Computed values

When tetragonal Ag3Sc2Y (space group P4/mmm) is calculated with r2SCAN, the lightness (L*) is 69, the CIELAB a* is 5, the colour coordinate b* is 3 and the C* value in CIELAB color space is 6.